Simulation summary

Crystal & Symmetry & System & measured & Method & Remark & Calculated band-gap energy [eV] \\
\hline
SnGdI$_8$O$_{23}$Cl & P1 & - & - & HSE06 & - & 3.82 \\
KSr2Cr4P4 & C2/m & - & - & HSE06 & - & 0.00 \\
Ge$_2$NF & I$\bar{4}$2d & - & - & HSE06 & - & 0.00 \\
CaLiB$_9$ & P4/mmm & - & - & DD-r2SCANH & - & 0.83 \\
SrZn4Te5 & P213 & - & - & r2SCAN+rVV10 & - & 1.76 \\
AgScV2O7 & P21/c & - & - & HSE06 & - & 4.43 \\
Bi$_2$S$_3$ & R$\bar{3}$m & - & Bi2S3 (orthorhombic, Pnma): band gap = 1.25 eV & G0W0 with spin-orbit coupling & - & 0.66 \\
SnGa$_2$MgN$_4$ & Pc & - & - & r2SCAN & - & 1.77 \\
AlInTeO$_6$ & P$\bar{3}$1c & - & - & HSE06 & - & 4.02 \\
GaRbH$_3$ & P$\bar{6}$2m & - & - & HSE06 & - & 3.85 \\
Al$_{16}$Cu$_{16}$Si$_4$O$_{41}$ & P1 & - & - & r2SCAN+U+rVV10 & - & 0.00 \\
AlPoI & Pmn2$_1$ & - & - & HSE06 & - & 2.76 \\
NbSbO$_5$ & P$\bar{1}$ & - & - & G0W0 with spin-orbit coupling & - & 4.48 \\
ZnSi$_4$N$_4$ & P2$_1$/c & - & - & HSE06 & - & 0.97 \\
GaBeSiN$_3$ & C222 & - & - & HSE06 & - & 4.65 \\
TiZr$_2$Pb$_3$O$_{12}$ & P2/c & - & - & HSE06 & - & 3.28 \\
Al$_7$FeAg$_{16}$B$_8$O$_{32}$ & P1 & - & - & HSE06 & - & 0.88 \\
In$_2$RbTe$_4$ & Cmce & - & - & HSE06 & - & 1.53 \\
Pt$_{35}$PbS$_{36}$ & Pmm2 & - & - & r2SCANh & - & 1.01 \\
ZrBaSb$_2$ & I$\bar{4}$2d & - & - & HSE06+D3 & without spin-orbit coupling & 0.07 \\
WIn$_2$O$_6$ & P321 & - & - & r2SCANh & - & 4.06 \\
MnSi$_{62}$S & R3m & - & - & HSE06 & - & 0.29 \\
AlCoO$_3$ & R3c & - & - & r2SCAN & - & 1.69 \\
Zr$_3$YON$_3$ & Pm$\bar{3}$m & - & - & r2SCAN & - & 0.00 \\
Cd$_{12}$Hg$_5$GeSe$_6$S$_{12}$ & Cm & - & - & an optimally tuned hybrid with spin-orbit coupling & - & 1.22 \\
AgCsTe & Pmma & start: r²SCAN & - & GW (G₀W₀@r2SCAN) & - & 2.95 \\
SnCa$_2$S$_4$ & Cmmm & - & SnCa2S4 (orthorhombic): band gap = 2.32 eV & HSE06 & - & 2.06 \\
BeMgTe$_2$ & I$\bar{4}$2d & - & - & G0W0 with spin-orbit coupling & - & 3.31 \\
Ru$_2$Nb & Immm & - & - & r2SCAN & - & 0.00 \\
In$_2$SiO$_5$ & C2/c & - & - & HSE06 & - & 3.52 \\
ordered Hg$_{0.5}$Cd$_{0.5}$Te & I$\bar{4}$2d & - & - & HSE06 & - & 0.75 \\
LaBa$_3$H$_9$ & P3m1 & - & - & DD-r2SCANH with spin-orbit coupling & - & 3.38 \\